Calculated properties

Task: estimate the r2SCAN+rVV10 result for Al2Sc3B2 (Cmmm).
Answer: ΔH_f -0.6 eV/atom